First-principles data

Re [P63/mmc], Co on Re's site at the I2 stacking fault on (0001)
functional: RPBE on r2SCAN geometries
remark: not checked against measurements
E_seg at the site nearest the fault plane, negative for binding: 0.120 eV
segregation energy at the lowest-energy site near the fault (negative = bound): -0.001 eV

Ga substituting for one Sc atom at a depth of 2.6 Å in Sc-terminated ScSi(010), axis convention c < a < b
functional: r2SCAN+rVV10 on rescaled rev-vdW-DF2 geometries
remark: the same calculation in rev-vdW-DF2 missed its lab check on pure metals; run without spin, though it may be magnetic; reference state: run without spin, though it may be magnetic
segregation energy E_seg with respect to the same type of site at a depth of 4.8 Å (negative if this site is favoured): -0.06 eV